Calculated properties

Hf (P63/mmc), Rh on Hf's site; r2SCAN; local magnetic moment on Rh: 0 μB; trace of the relaxation volume tensor: -8.0 Å³; closest Rh-Hf contact: 2.64 Å